First-principles data

formula; symmetry; method; bulk elastic modulus [GPa]; measured
In3S4; Fd-3m; r²SCAN; 61; -
A7 elemental antimony; -; r2SCAN+rVV10; 40; bulk modulus 41.1 GPa (298 K)